Calculated properties

monoclinic IrCd2MgO6 [P21/c, No. 14] was studied in DFT-HSE06, where its formation energy equals -1.19 eV per atom. Al3CO2 [P321] was studied in r²SCAN+rVV10, where its formation energy equals -1.78 eV per atom. monoclinic SnAl2ZnO5 [C2/m, No. 12] was studied in r²SCAN+rVV10, where its formation energy equals -2.52 eV per atom. Within r²SCAN+U, monoclinic FeBiCaO4 [Pc, No. 7] is found to have a formation energy of -2.01 eV per atom. triclinic MoSn3O6 [P-1, No. 2] was studied in r²SCAN+rVV10, where its formation energy equals -1.76 eV per atom. orthorhombic Sc2MnS4 [Imma, No. 74] was studied in DFT-r2SCAN, where its formation energy equals -1.78 eV per atom. Within r²SCAN+rVV10, monoclinic Ni2La2Te5 [C2, No. 5] is found to have a formation energy of -1.00 eV per atom. orthorhombic VMn3O4 [Cmmm, No. 65] was studied in r²SCAN+U, where its formation energy equals -2.01 eV per atom. Within DFT-r2SCAN, triclinic ZnBaSbTe4 [P-1, No. 2] is found to have a formation energy of -0.75 eV per atom. Within r²SCAN+rVV10, Pd2HfTaSe6 [C2/m] is found to have a formation energy of -0.87 eV per atom. monoclinic CrPdSe3 [P21/m, No. 11] was studied in r²SCAN+rVV10, where its formation energy equals -0.52 eV per atom. Within r²SCAN+rVV10, orthorhombic RuSc2FeTe6 [F222, No. 22] is found to have a formation energy of -0.64 eV per atom. ilmenite silver antimonate was studied in r²SCAN+rVV10, where its formation energy equals -1.17 eV per atom. Within DFT-r2SCAN, rhombohedral IrBa3O6 [R-3, No. 148] is found to have a formation energy of -2.21 eV per atom. Within r²SCAN+U, rhombohedral Mn4KF12 [R-3, No. 148] is found to have a formation energy of -2.88 eV per atom. hexagonal GaPt3Ru3 [P63/m, No. 176] was studied in DFT-r2SCAN, where its formation energy equals -0.23 eV per atom.